First-principles data

IrAl3 in No. 194, Na3As-type, (01-10)[2-1-10] shear, other stress components relaxed by r²SCAN → distance between the Ir-Al neighbours that the load stretches most (at 17.5% shear strain) 3.254 Å, distance between the Ir-Al neighbours that the load stretches most (at 21% shear strain) 3.359 Å, distance between the Ir-Al neighbours that the load stretches most (at 21.9% shear strain) 3.389 Å